Computed values

BaTaNO<sub>2</sub> in P4mm / PBEsol (remark: doubtful) / ⟨ε<sub>∞</sub>⟩ 6.502 / average κ<sub>L</sub> at 300 K 11.61 W/mK / basal-plane (⊥ c) lattice thermal conductivity at T = 300 K 13.24 W/mK / lattice thermal conductivity κ<sub>L</sub> along c at 300 K 8.356 W/mK / average lattice thermal conductivity of the isotopically pure crystal at 300 K 11.66 W/mK / polarization-averaged long-wavelength refractive index 2.550
ScInSb<sub>2</sub>Se<sub>6</sub> in Pm / LDA / ΔH<sub>f</sub> -0.7 eV/atom
CaMg<sub>5</sub>As<sub>4</sub> in P-3m1 / HSE06 / computed E<sub>g</sub> (direct) 2.004 eV
lithium rhenate(VII) in I-4 / MACE-MPA-0 (machine-learned potential) (remark: doubtful) / bulk modulus B<sub>0</sub> 24 GPa
A15 Mo<sub>3</sub>Ga in Pm-3n / PET-OMAD-S (machine-learned potential) / G<sub>Hill</sub> 122.3 GPa / isotropic Young's modulus in the Voigt–Reuss–Hill (VRH) scheme 311.8 GPa / elastic stiffness c11 444.1 GPa / elastic stiffness c12 124.2 GPa / elastic stiffness c44 102.1 GPa / highest Γ-point phonon frequency of the simulation cell 265.1 cm-1
ordered HgSe<sub>0.2</sub>Te<sub>0.8</sub> in I-4m2 / PBEsol / V/N 33 A^3/atom
Al$_2$GaInN$_4$ in Pmm2 / GAM / V/N 12 A^3/atom
Nb<sub>2</sub>CrZn in P4/mmm / r2SCAN (remark: without LO-TO splitting) / highest Γ-point phonon frequency 262 cm-1